DFT results

Within r2SCAN meta-GGA, MgCdZnTe3 (Imm2) is found to have a ΔHf of -0.72 eV atom⁻¹.
The (100) surface of BaEu2NiO5 (Immm) (7.5 Å film) was studied in DFT (PBEsol), where its mean nearest-neighbor separation equals 2.129 angstrom, its vertical distance between the film's topmost and bottommost nuclei equals 6.381 angstrom and its min. internuclear distance equals 1.855 angstrom.
Within MACE-MPA-0 (machine-learned potential), intermetallic V2Co2RhPt (No. 6) is found to have an energy of mixing ΔE_mix (reference states: V2Rh3Pt and V2Co3Pt, both in space group Cmmm) of -4.090 meV atom⁻¹.
A chlorine dopant on a bromine site (Cl_Br) (site 2 of 2) in Ca4PAsBr2 (No. 10) (1/8 substitution) was studied in DD-RSH-CAM, where its computed largest energy gap near the Fermi level equals 2.600 eV and its computed energy of the lowest unoccupied state relative to the highest occupied state equals 2.600 eV.